Compound; Symmetry; Functional; Remark; Result
Na3InCl6; R-3, #148; DFT (PBEsol); doubtful; orientationally averaged effective hole mass (harmonic average) 4.686 m0
Ba2SrSb2; P-3m1, #164; r2SCAN meta-GGA; -; orientationally averaged effective hole mass (harmonic average) 0.327 m0
Pb2SnZnS4; Pm; TASK; -; orientationally averaged effective hole mass (harmonic average) 0.720 m0
Si4Se7S; P3m1; DFT-LDA; doubtful: the gap is so narrow that the bands may be inverted; orientationally averaged effective hole mass (harmonic average) 0.369 m0
NaLi2I3Br6; C2/m, #12; DFT (PBEsol); -; "orientationally averaged effective hole mass (harmonic average) 1.130 m0; highest zone-center phonon frequency of the computed cell 241.3 cm^-1; mixing energy relative to NaIBr2 and LiIBr2 in the R-3m structure -0.426 meV/atom"
InGa3Al2N6; P3m1, #156; r2SCAN meta-GGA; -; orientationally averaged effective hole mass (harmonic average) 0.683 m0
Pb3CdSnTe5; R3m; DFT (PBEsol); doubtful: the gap is so narrow that the bands may be inverted; orientationally averaged effective hole mass (harmonic average) 0.173 m0
Cu2HgBr2I2; P1, #1; r2SCAN meta-GGA; -; orientationally averaged effective hole mass (harmonic average) 0.746 m0